Simulation summary

When monoclinic MgV2O6(0 1 0) surface [#12] (thickness t = 5.2 Å) is calculated with HSEsol, the calculated minimum direct band gap is 4.118 eV.
When monoclinic InGa3N4 [#6] is calculated with DFT (PBE), the cell length a is 5.382 angstrom, the b lattice parameter is 3.299 angstrom, the lattice parameter c is 5.751 angstrom, the crystallographic density Dx is 6.179 g/cm³, the mean NN distance is 1.985 angstrom and the In–neighbour distance averaged over the 4 closest atoms is 2.138 angstrom.
When cubic Li3NbS4 [#215] is calculated with DFT (LDA), the calculated maximum gap around the Fermi energy is 2.722 eV and the calculated E_gap (HOMO-LUMO) is 2.722 eV.
When tetragonal ScInGa4Al2N8 [#119] is calculated with MACE-MPA-0 (machine-learned potential), the K0 is 159 GPa.